Relaxed structures from a DFT study of these cases:
- a regular Ge-Ge bond with added F near the interface of GeO2 on Ge(001)
- a regular Ge-Ge bond near the interface of GeO2 on Ge(001)

They can include metastable forms and reference structures, such as a clean host or a free molecule. Learned potentials proposed many of the starting structures, and made any amorphous part.

A periodic cell (FGe124H6O63, charge +1), relaxed in r2SCAN:
194
Lattice="11.3532 0 0 0 11.3532 0 0.4811 -0.3806 28.5721" pbc="T T T"
O 5.014 4.824 0.114
H 4.36 9.274 0.062
O 5.789 0.565 0.599
O 3.165 2.826 0.83
O 8.583 8.232 0.792
H 11.154 5.426 1.027
Ge 7.214 1.369 1.315
Ge 2.033 7.437 1.284
Ge 9.765 9.477 1.312
Ge 1.972 1.651 1.45
Ge 4.285 4.027 1.517
Ge 10.187 4.355 1.526
Ge 3.868 9.166 1.486
Ge 7.456 7.112 1.656
Ge 2.948 5.636 2.747
Ge 0.199 8.4 2.657
Ge 3.062 11.178 2.704
Ge 8.609 11.191 2.652
Ge 0.184 2.752 2.759
Ge 5.921 2.789 2.835
Ge 5.74 8.355 2.857
Ge 8.748 5.593 3.02
Ge 10.079 1.265 4.09
Ge 1.533 9.882 4.148
Ge 4.497 1.254 4.158
Ge 1.557 4.199 4.194
Ge 7.192 9.859 4.17
Ge 7.268 4.17 4.316
Ge 4.403 6.908 4.277
Ge 10.222 7.043 4.262
Ge 3.029 2.725 5.53
Ge 8.717 2.691 5.601
Ge 2.969 8.424 5.579
Ge 8.682 8.454 5.565
Ge 0.126 11.261 5.589
Ge 5.822 5.547 5.711
Ge 0.208 5.585 5.685
Ge 5.862 11.255 5.66
Ge 1.584 1.337 6.975
Ge 10.112 4.138 7.033
Ge 7.278 7.024 7.017
Ge 4.411 9.822 7.02
Ge 10.075 9.847 7.028
Ge 7.296 1.309 7.056
Ge 4.404 4.102 7.06
Ge 1.614 7.008 7.071
Ge 2.994 -0.089 8.404
Ge 0.195 2.739 8.445
Ge 8.678 5.577 8.417
Ge 0.148 8.419 8.433
Ge 5.848 8.42 8.448
Ge 8.694 -0.103 8.48
Ge 5.856 2.714 8.456
Ge 3.021 5.566 8.473
Ge 7.268 4.166 9.842
Ge 10.084 6.992 9.85
Ge 1.589 9.836 9.822
Ge 4.416 1.305 9.854
Ge 10.138 1.313 9.872
Ge 1.593 4.156 9.895
Ge 4.45 6.986 9.882
Ge 7.258 9.838 9.888
Ge 8.709 2.763 11.237
Ge 3.003 8.435 11.249
Ge 0.213 -0.12 11.274
Ge 5.816 -0.103 11.285
Ge 3.034 2.729 11.299
Ge 5.854 5.547 11.291
Ge 11.511 5.603 11.273
Ge 8.67 8.395 11.294
Ge 7.243 1.379 12.625
Ge 1.639 1.27 12.71
Ge 4.438 4.153 12.743
Ge 10.112 4.168 12.68
Ge 1.588 7.029 12.678
Ge 7.238 6.972 12.716
Ge 4.388 9.839 12.714
Ge 10.15 9.804 12.678
Ge 8.68 -0.077 13.938
Ge 11.585 2.74 14.034
Ge 2.974 5.602 14.095
Ge 8.678 5.561 14.111
Ge 5.734 8.353 14.105
Ge 3.061 -0.087 14.23
Ge 5.876 2.733 14.162
Ge 11.577 8.433 14.178
Ge 10.06 1.364 15.343
Ge 7.215 9.873 15.284
Ge 1.645 4.111 15.497
Ge 10.22 6.854 15.519
Ge 7.26 4.196 15.585
Ge 4.269 7.017 15.632
Ge 4.55 1.275 15.665
Ge 1.698 9.794 15.708
Ge 8.763 8.512 16.517
Ge 11.375 -0.08 16.749
Ge 8.928 2.921 16.818
Ge 6.012 -0.227 16.943
Ge 3.349 3.03 16.924
Ge 11.384 5.224 16.93
Ge 5.639 5.477 16.915
F 10.191 9.762 16.889
Ge 2.978 8.385 17.322
O 10.123 4.076 17.381
O 4.497 4.255 17.528
H 6.959 0.595 17.814
O 6.365 6.451 18.22
O 8.232 8.66 18.172
O 8.456 2.144 18.342
H 0.601 5.652 18.258
O 11.051 0.456 18.382
O 2.535 2.456 18.388
Ge 4.701 9.72 18.442
O 2.064 7.427 18.579
O 10.636 7.522 19.322
O 3.932 11.084 19.266
O 6.743 3.9 19.564
O 1.07 9.751 19.569
Ge 9.161 8.425 19.65
O 5.496 8.748 19.698
Ge 8.243 3.009 19.846
Ge 6.362 7.231 19.803
Ge 0.922 8.021 19.787
Ge 11.115 10.872 19.868
Ge 2.614 2.964 20.065
O 9.63 3.995 20.189
O 3.852 4.174 20.282
O 9.64 9.995 20.27
O 1.113 3.755 20.427
O 7.956 7.526 20.523
Ge 5.511 4.399 20.731
Ge 3.966 0.232 20.934
O 11.553 0.695 21.032
O 5.658 6.124 20.971
O 2.868 1.572 21.079
O 8.042 1.894 21.17
O 5.605 0.692 21.323
Ge 10.969 3.896 21.309
O 1.189 7.67 21.472
O 3.488 10.225 21.901
O 10.906 5.453 22.043
Ge 6.573 1.898 22.127
O 5.878 3.51 22.19
O 10.708 2.756 22.596
O 5.676 8.414 22.589
Ge 11.235 1.096 22.701
Ge 0.41 6.757 22.775
Ge 4.412 9.498 23.192
O 10.027 0.004 23.264
O 3.403 2.829 23.611
O 10.424 7.575 23.598
O 1.275 0.978 23.745
O 7.697 6.426 23.712
O 6.983 1.517 23.759
O 1.703 6.268 23.847
Ge 6.108 7.18 23.788
H 3.938 3.53 24.004
O 4.664 6.144 23.962
O 3.214 8.632 24.119
O 5.013 10.839 24.142
Ge 3.176 6.938 24.547
Ge 2.109 2.245 24.622
Ge 9.232 6.735 24.609
O 7.91 10.344 24.641
Ge 6.55 0.093 24.666
Ge 9.506 -0.283 24.92
O 1.01 3.57 24.895
O 10.059 5.261 25.078
O 6.02 8.242 25.192
O 10.475 9.779 25.559
H 9.482 0.966 25.775
Ge 11.235 4.322 25.979
O 8.734 7.632 26.041
O 2.822 1.538 26.052
O 6.404 0.678 26.308
O 3.071 6.685 26.275
Ge 7.091 8.02 26.543
O 1.696 10.21 26.469
O 10.374 3.011 26.777
O 0.459 7.74 26.903
Ge 11.529 9.458 26.888
Ge 2.657 0.159 27.094
O 0.831 5.117 27.226
O 6.387 6.612 27.293
Ge 1.727 6.632 27.426
O 6.914 9.461 27.518
O 4.19 10.764 27.49
O 8.128 4.363 27.649
Ge 5.931 10.936 27.574
Ge 9.358 3.227 28.204
Ge 6.953 5.413 28.441
O 10.813 9.926 28.42
O 1.773 0.65 28.523
O 8.6 1.657 28.514

A periodic cell (FGe124H6O63, charge +2, net moment 1 μB), relaxed in r2SCAN:
194
Lattice="11.3532 0 0 0 11.3532 0 0.4811 -0.3806 28.5721" pbc="T T T"
H 4.372 9.265 0.049
O 5.02 4.817 0.108
O 5.796 0.553 0.595
O 3.166 2.825 0.835
O 8.584 8.234 0.794
H 11.161 5.427 1.022
Ge 7.213 1.37 1.296
Ge 2.031 7.431 1.26
Ge 9.768 9.479 1.297
Ge 1.97 1.648 1.44
Ge 4.288 4.027 1.507
Ge 10.187 4.356 1.504
Ge 3.869 9.16 1.468
Ge 7.456 7.107 1.64
Ge 2.946 5.644 2.746
Ge 0.206 8.395 2.654
Ge 3.067 11.171 2.697
Ge 8.614 11.198 2.652
Ge 0.179 2.756 2.752
Ge 5.924 2.784 2.837
Ge 5.742 8.356 2.85
Ge 8.751 5.589 3.01
Ge 4.498 1.25 4.146
Ge 10.083 1.266 4.085
Ge 1.536 9.88 4.139
Ge 1.558 4.198 4.179
Ge 10.221 7.041 4.247
Ge 7.194 9.86 4.155
Ge 7.272 4.17 4.308
Ge 4.409 6.91 4.269
Ge 3.03 2.725 5.533
Ge 8.722 2.691 5.606
Ge 2.972 8.425 5.583
Ge 8.683 8.452 5.567
Ge 0.13 11.259 5.59
Ge 5.825 5.547 5.712
Ge 0.212 5.589 5.685
Ge 5.864 11.251 5.663
Ge 1.586 1.335 6.971
Ge 10.118 4.14 7.028
Ge 7.28 7.023 7.014
Ge 4.413 9.821 7.017
Ge 10.078 9.848 7.022
Ge 7.297 1.309 7.051
Ge 4.407 4.103 7.056
Ge 1.617 7.008 7.067
Ge 2.997 -0.088 8.412
Ge 8.683 5.579 8.425
Ge 0.15 8.421 8.441
Ge 8.697 -0.105 8.487
Ge 0.198 2.738 8.452
Ge 5.858 2.715 8.462
Ge 3.023 5.566 8.481
Ge 5.851 8.418 8.456
Ge 7.27 4.167 9.843
Ge 1.591 9.837 9.824
Ge 4.419 1.305 9.855
Ge 10.14 1.313 9.874
Ge 1.595 4.156 9.898
Ge 4.451 6.988 9.884
Ge 10.087 6.994 9.853
Ge 7.261 9.837 9.89
Ge 8.71 2.764 11.247
Ge 0.214 -0.119 11.285
Ge 5.819 -0.102 11.295
Ge 3.036 2.729 11.31
Ge 5.856 5.549 11.3
Ge 11.515 5.604 11.284
Ge 3.004 8.436 11.261
Ge 8.674 8.396 11.307
Ge 7.247 1.377 12.631
Ge 1.643 1.269 12.716
Ge 4.44 4.154 12.748
Ge 10.114 4.17 12.685
Ge 1.59 7.032 12.687
Ge 7.24 6.975 12.722
Ge 4.39 9.842 12.72
Ge 10.154 9.803 12.686
Ge 8.682 -0.078 13.954
Ge 11.587 2.742 14.045
Ge 2.977 5.603 14.107
Ge 8.682 5.563 14.123
Ge 5.736 8.355 14.116
Ge 3.063 -0.086 14.243
Ge 5.879 2.733 14.171
Ge 11.58 8.434 14.193
Ge 7.212 9.875 15.296
Ge 10.065 1.366 15.35
Ge 1.644 4.115 15.505
Ge 10.22 6.857 15.531
Ge 7.262 4.197 15.59
Ge 4.271 7.021 15.638
Ge 4.554 1.277 15.672
Ge 1.702 9.796 15.718
Ge 8.761 8.515 16.533
Ge 11.378 -0.077 16.764
Ge 8.927 2.919 16.826
Ge 3.35 3.032 16.933
Ge 11.384 5.225 16.947
Ge 5.644 5.481 16.927
F 10.189 9.768 16.873
Ge 6.012 -0.224 16.957
Ge 2.983 8.385 17.334
O 10.124 4.075 17.379
O 4.497 4.26 17.527
H 6.964 0.603 17.818
O 6.364 6.466 18.222
O 8.237 8.672 18.185
O 8.447 2.146 18.344
H 0.601 5.643 18.277
O 11.041 0.453 18.393
O 2.537 2.454 18.39
Ge 4.701 9.725 18.458
O 2.062 7.419 18.573
O 10.635 7.517 19.316
O 3.929 11.091 19.27
O 1.069 9.744 19.549
O 6.739 3.909 19.564
Ge 9.166 8.421 19.664
O 5.501 8.754 19.707
Ge 6.363 7.234 19.814
Ge 0.921 8.016 19.784
Ge 8.237 3.014 19.851
Ge 11.12 10.865 19.878
Ge 2.612 2.969 20.068
O 9.63 3.995 20.182
O 3.848 4.182 20.274
O 9.649 9.987 20.289
O 1.107 3.757 20.414
O 7.959 7.52 20.531
Ge 5.506 4.401 20.733
Ge 3.963 0.238 20.94
O 11.572 0.681 21.041
O 5.653 6.127 20.976
O 2.869 1.581 21.085
O 8.037 1.898 21.172
O 5.604 0.689 21.328
Ge 10.967 3.896 21.305
O 1.188 7.671 21.469
O 3.482 10.228 21.9
O 10.903 5.453 22.037
Ge 6.568 1.9 22.13
O 5.871 3.51 22.191
O 10.711 2.754 22.59
O 5.668 8.416 22.581
Ge 11.235 1.094 22.703
Ge 0.405 6.758 22.77
Ge 4.406 9.5 23.189
O 10.019 0.008 23.261
O 3.412 2.817 23.612
O 10.417 7.577 23.591
O 7.69 6.423 23.703
O 1.27 0.973 23.756
O 6.979 1.52 23.761
Ge 6.101 7.177 23.774
O 1.692 6.27 23.85
H 3.946 3.519 24.004
O 4.658 6.141 23.953
O 3.208 8.632 24.115
O 5.005 10.836 24.148
Ge 3.172 6.938 24.536
Ge 2.112 2.242 24.618
Ge 9.225 6.734 24.597
O 7.903 10.343 24.643
Ge 6.543 0.094 24.662
Ge 9.499 -0.282 24.915
O 1.019 3.576 24.884
O 10.054 5.26 25.069
O 6.011 8.238 25.181
O 10.471 9.778 25.551
H 9.477 0.962 25.776
Ge 11.235 4.321 25.959
O 8.727 7.625 26.035
O 2.817 1.541 26.057
O 6.395 0.678 26.306
O 3.067 6.689 26.268
Ge 7.085 8.02 26.526
O 1.7 10.199 26.471
O 10.378 3.007 26.761
O 11.796 7.74 26.919
Ge 11.525 9.459 26.877
Ge 2.654 0.157 27.087
O 0.822 5.114 27.22
O 6.376 6.617 27.288
Ge 1.718 6.626 27.405
O 6.904 9.454 27.514
O 4.184 10.769 27.512
O 8.129 4.365 27.632
Ge 5.926 10.931 27.565
Ge 9.36 3.228 28.18
Ge 6.953 5.414 28.419
O 10.809 9.933 28.413
O 1.768 0.646 28.52
O 8.599 1.66 28.502

A periodic cell (FGe124H6O63, charge +3), relaxed in r2SCAN:
194
Lattice="11.3532 0 0 0 11.3532 0 0.4811 -0.3806 28.5721" pbc="T T T"
H 4.384 9.254 0.036
O 5.024 4.814 0.101
O 5.804 0.542 0.593
O 3.167 2.825 0.838
O 8.585 8.236 0.794
H 11.167 5.429 1.017
Ge 2.029 7.425 1.238
Ge 7.215 1.37 1.277
Ge 9.77 9.482 1.282
Ge 1.967 1.646 1.426
Ge 4.292 4.028 1.496
Ge 10.186 4.356 1.482
Ge 3.87 9.154 1.452
Ge 7.455 7.103 1.622
Ge 0.212 8.391 2.65
Ge 0.174 2.759 2.743
Ge 2.943 5.651 2.744
Ge 3.071 11.166 2.687
Ge 8.618 11.203 2.651
Ge 5.928 2.78 2.835
Ge 5.743 8.357 2.841
Ge 8.752 5.584 2.998
Ge 4.5 1.246 4.132
Ge 10.087 1.267 4.077
Ge 1.539 9.878 4.128
Ge 7.196 9.86 4.14
Ge 1.559 4.196 4.165
Ge 10.22 7.038 4.231
Ge 7.275 4.17 4.299
Ge 4.414 6.91 4.26
Ge 3.031 2.725 5.532
Ge 8.726 2.691 5.608
Ge 2.974 8.424 5.583
Ge 8.684 8.45 5.566
Ge 0.134 11.257 5.588
Ge 5.827 5.547 5.711
Ge 0.215 5.59 5.682
Ge 5.865 11.248 5.662
Ge 1.588 1.333 6.965
Ge 7.298 1.307 7.043
Ge 4.409 4.103 7.05
Ge 10.124 4.141 7.022
Ge 7.282 7.021 7.009
Ge 4.416 9.819 7.012
Ge 10.08 9.847 7.013
Ge 1.62 7.007 7.062
Ge 2.998 -0.088 8.417
Ge 8.688 5.58 8.43
Ge 0.151 8.423 8.445
Ge 8.699 -0.108 8.491
Ge 0.201 2.736 8.457
Ge 5.859 2.714 8.466
Ge 3.025 5.564 8.486
Ge 5.854 8.416 8.461
Ge 7.273 4.167 9.841
Ge 1.592 9.838 9.824
Ge 4.421 1.304 9.855
Ge 10.14 1.311 9.873
Ge 1.597 4.154 9.897
Ge 4.451 6.988 9.884
Ge 10.091 6.995 9.853
Ge 7.263 9.834 9.89
Ge 0.215 -0.12 11.295
Ge 5.821 -0.103 11.303
Ge 3.038 2.727 11.32
Ge 8.71 2.763 11.256
Ge 5.859 5.549 11.307
Ge 11.519 5.603 11.292
Ge 3.004 8.436 11.271
Ge 8.677 8.396 11.317
Ge 7.249 1.374 12.636
Ge 1.646 1.267 12.722
Ge 10.115 4.17 12.687
Ge 1.59 7.031 12.692
Ge 7.242 6.976 12.727
Ge 4.391 9.843 12.723
Ge 10.159 9.799 12.692
Ge 4.444 4.153 12.75
Ge 8.684 -0.083 13.967
Ge 11.588 2.743 14.058
Ge 2.982 5.603 14.118
Ge 8.686 5.563 14.135
Ge 5.736 8.355 14.127
Ge 5.881 2.731 14.183
Ge 11.582 8.43 14.208
Ge 3.063 -0.087 14.255
Ge 7.207 9.877 15.304
Ge 10.065 1.365 15.355
Ge 1.644 4.12 15.511
Ge 10.219 6.856 15.545
Ge 7.263 4.199 15.593
Ge 4.271 7.026 15.645
Ge 4.554 1.278 15.679
Ge 1.703 9.795 15.726
Ge 8.755 8.516 16.55
Ge 11.375 -0.076 16.778
Ge 8.924 2.915 16.838
Ge 3.349 3.035 16.947
Ge 5.647 5.485 16.941
F 10.188 9.768 16.852
Ge 6.011 -0.221 16.97
Ge 11.386 5.224 16.966
Ge 2.984 8.389 17.349
O 10.13 4.065 17.375
O 4.498 4.264 17.528
H 6.965 0.611 17.823
O 6.362 6.48 18.226
O 8.239 8.69 18.199
O 8.436 2.148 18.35
H 0.602 5.628 18.301
O 11.023 0.447 18.401
O 2.53 2.46 18.396
Ge 4.702 9.73 18.475
O 2.053 7.42 18.569
O 3.93 -0.253 19.273
O 10.633 7.521 19.313
O 1.066 9.748 19.547
O 6.743 3.92 19.57
Ge 9.166 8.423 19.679
O 5.503 8.758 19.717
Ge 6.361 7.236 19.829
Ge 0.917 8.02 19.788
Ge 8.236 3.019 19.861
Ge 11.117 10.865 19.893
Ge 2.61 2.974 20.079
O 9.638 3.99 20.174
O 3.855 4.179 20.27
O 9.652 9.984 20.311
O 1.11 3.773 20.421
O 7.959 7.516 20.538
Ge 5.508 4.402 20.743
Ge 3.961 0.245 20.947
O 11.57 0.692 21.043
O 5.648 6.129 20.984
O 2.859 1.581 21.088
O 8.038 1.903 21.179
O 5.601 0.7 21.327
Ge 10.966 3.902 21.308
O 1.188 7.675 21.471
O 3.48 10.23 21.897
O 10.892 5.463 22.031
Ge 6.569 1.903 22.136
O 5.874 3.514 22.2
O 10.714 2.763 22.597
O 5.665 8.416 22.575
Ge 11.23 1.1 22.707
Ge 0.399 6.763 22.77
Ge 4.403 9.499 23.186
O 10.01 0.014 23.256
O 3.42 2.802 23.604
O 10.412 7.582 23.59
O 7.685 6.42 23.697
O 1.261 0.97 23.762
O 6.982 1.517 23.765
Ge 6.096 7.174 23.765
O 4.652 6.138 23.947
O 1.682 6.272 23.852
H 3.953 3.509 23.992
O 3.204 8.632 24.11
O 5.001 10.834 24.147
Ge 3.169 6.937 24.526
Ge 2.118 2.238 24.611
Ge 9.22 6.732 24.589
O 7.899 10.338 24.648
Ge 6.541 0.09 24.659
Ge 9.494 -0.281 24.91
O 1.039 3.583 24.88
O 10.053 5.259 25.059
O 6.003 8.236 25.172
O 10.473 9.779 25.543
H 9.472 0.958 25.776
Ge 11.238 4.32 25.941
O 8.723 7.619 26.032
O 2.82 1.536 26.052
O 6.389 0.676 26.304
O 3.062 6.692 26.262
Ge 7.08 8.02 26.512
O 1.709 10.182 26.477
O 10.382 3.002 26.743
O 11.78 7.739 26.933
Ge 11.523 9.46 26.867
Ge 2.654 0.152 27.078
O 0.812 5.111 27.215
O 6.366 6.62 27.281
Ge 1.708 6.622 27.385
O 6.897 9.447 27.512
O 4.18 10.773 27.534
O 8.128 4.363 27.614
Ge 5.924 10.926 27.558
Ge 9.361 3.227 28.154
Ge 6.953 5.413 28.397
O 10.807 9.94 28.406
O 1.764 0.648 28.511
O 8.601 1.661 28.491

A periodic cell (FGe124H6O63, net moment 1 μB), relaxed in r2SCAN:
194
Lattice="11.3532 0 0 0 11.3532 0 0.4811 -0.3806 28.5721" pbc="T T T"
O 5.007 4.831 0.114
H 4.358 9.281 0.059
O 5.791 0.563 0.586
O 3.16 2.825 0.828
O 8.58 8.235 0.789
H 11.15 5.425 1.02
Ge 7.211 1.367 1.311
Ge 2.033 7.437 1.28
Ge 9.763 9.479 1.313
Ge 1.971 1.651 1.461
Ge 4.281 4.027 1.517
Ge 10.185 4.356 1.526
Ge 3.866 9.169 1.484
Ge 7.454 7.116 1.656
Ge 2.945 5.636 2.748
Ge 0.199 8.399 2.654
Ge 3.061 11.177 2.71
Ge 8.606 11.192 2.653
Ge 0.18 2.754 2.763
Ge 5.919 2.788 2.831
Ge 5.737 8.357 2.856
Ge 8.746 5.595 3.019
Ge 10.076 1.265 4.092
Ge 1.531 9.879 4.149
Ge 4.497 1.254 4.161
Ge 1.554 4.2 4.197
Ge 7.19 9.859 4.172
Ge 7.266 4.169 4.314
Ge 4.401 6.909 4.276
Ge 10.22 7.044 4.262
Ge 3.026 2.723 5.532
Ge 8.714 2.691 5.603
Ge 2.968 8.423 5.582
Ge 8.681 8.454 5.566
Ge 0.125 11.26 5.589
Ge 5.82 5.546 5.71
Ge 0.205 5.586 5.687
Ge 5.861 11.255 5.664
Ge 1.584 1.333 6.978
Ge 10.11 4.137 7.035
Ge 7.277 7.023 7.017
Ge 4.409 9.82 7.023
Ge 10.075 9.848 7.028
Ge 7.295 1.31 7.06
Ge 4.402 4.1 7.059
Ge 1.613 7.007 7.074
Ge 2.996 -0.091 8.411
Ge 0.192 2.734 8.446
Ge 8.678 5.578 8.419
Ge 0.15 8.423 8.434
Ge 8.693 -0.104 8.483
Ge 5.851 2.713 8.458
Ge 3.018 5.562 8.475
Ge 5.848 8.418 8.45
Ge 7.264 4.166 9.841
Ge 10.084 6.998 9.849
Ge 1.59 9.835 9.83
Ge 4.42 1.302 9.864
Ge 10.138 1.308 9.877
Ge 1.591 4.149 9.896
Ge 4.449 6.982 9.88
Ge 7.257 9.837 9.893
Ge 8.704 2.762 11.234
Ge 0.21 -0.125 11.283
Ge 5.826 -0.102 11.299
Ge 3.027 2.72 11.304
Ge 5.852 5.547 11.293
Ge 11.514 5.608 11.263
Ge 3.01 8.429 11.252
Ge 8.675 8.402 11.299
Ge 7.265 1.373 12.645
Ge 1.636 1.264 12.723
Ge 4.436 4.146 12.741
Ge 10.106 4.178 12.66
Ge 1.587 7.029 12.677
Ge 7.236 6.978 12.714
Ge 4.391 9.838 12.722
Ge 10.15 9.802 12.696
Ge 8.714 -0.06 13.98
Ge 11.552 2.74 14.012
Ge 2.975 5.601 14.089
Ge 8.67 5.559 14.101
Ge 5.755 8.366 14.116
Ge 3.027 -0.136 14.244
Ge 5.871 2.721 14.16
Ge 11.58 8.424 14.183
Ge 7.253 9.87 15.3
Ge 10.153 1.32 15.403
Ge 1.628 4.099 15.468
Ge 10.194 6.861 15.501
Ge 4.531 1.248 15.641
Ge 7.26 4.185 15.575
Ge 4.269 7.023 15.621
Ge 1.591 9.832 15.76
Ge 8.877 8.603 16.533
Ge 8.948 2.904 16.777
Ge 0.495 0.419 16.909
Ge 3.335 3.013 16.89
Ge 11.368 5.226 16.891
Ge 5.629 5.468 16.902
F 10.226 9.736 16.873
Ge 6.003 11.116 16.932
Ge 2.944 8.389 17.279
O 10.109 4.085 17.374
O 4.487 4.235 17.496
H 6.922 0.598 17.821
H 0.608 5.648 18.212
O 6.315 6.415 18.246
O 8.225 8.603 18.167
O 8.424 2.163 18.308
O 2.544 2.46 18.384
Ge 4.677 9.702 18.416
O 10.957 0.482 18.452
O 2.073 7.396 18.554
O 10.62 7.466 19.331
O 3.908 11.068 19.254
O 1.052 9.712 19.506
O 6.733 3.907 19.566
Ge 9.154 8.397 19.639
Ge 0.911 7.987 19.74
O 5.473 8.744 19.689
Ge 8.235 3.012 19.815
Ge 6.35 7.233 19.801
Ge 11.104 10.83 19.86
Ge 2.63 2.986 20.049
O 9.625 3.991 20.182
O 3.844 4.218 20.274
O 9.648 9.943 20.305
O 1.114 3.753 20.414
O 7.941 7.52 20.53
Ge 5.508 4.413 20.731
Ge 3.96 0.23 20.912
O 5.67 6.132 21.003
O 11.667 0.532 21.099
O 2.911 1.608 21.076
O 8.031 1.893 21.14
O 5.606 0.65 21.328
Ge 10.967 3.871 21.291
O 1.184 7.631 21.434
O 3.462 10.247 21.906
Ge 6.565 1.885 22.098
O 10.899 5.399 22.087
O 5.85 3.487 22.176
O 10.715 2.695 22.545
O 5.658 8.434 22.578
Ge 11.254 1.044 22.702
Ge 0.4 6.745 22.744
Ge 4.392 9.514 23.184
O 10.007 0.001 23.278
O 3.389 2.823 23.629
O 10.412 7.566 23.57
O 6.981 1.509 23.733
O 7.679 6.424 23.691
O 1.261 0.963 23.797
O 1.683 6.279 23.842
Ge 6.089 7.181 23.756
O 4.643 6.147 23.937
H 3.913 3.54 24.007
O 3.199 8.64 24.112
O 4.995 10.837 24.158
Ge 3.161 6.945 24.53
Ge 2.09 2.251 24.638
Ge 9.216 6.736 24.582
O 7.892 10.34 24.649
Ge 6.539 0.099 24.654
Ge 9.49 -0.287 24.928
O 0.987 3.582 24.879
O 10.026 5.264 25.087
O 5.997 8.226 25.175
O 10.465 9.775 25.562
H 9.46 0.953 25.796
Ge 11.219 4.332 25.971
O 8.718 7.639 26.012
O 2.794 1.571 26.087
O 6.394 0.69 26.296
O 3.065 6.686 26.26
Ge 7.076 8.019 26.519
O 1.686 10.225 26.467
O 10.368 3.018 26.776
O 0.459 7.748 26.907
Ge 11.524 9.464 26.888
Ge 2.645 0.171 27.102
O 0.823 5.125 27.215
O 6.384 6.614 27.288
Ge 1.728 6.634 27.42
O 6.897 9.462 27.494
O 4.183 10.776 27.483
Ge 5.924 10.942 27.559
O 8.119 4.361 27.652
Ge 9.355 3.23 28.205
Ge 6.948 5.418 28.441
O 10.805 9.931 28.42
O 1.766 0.638 28.54
O 8.6 1.657 28.511
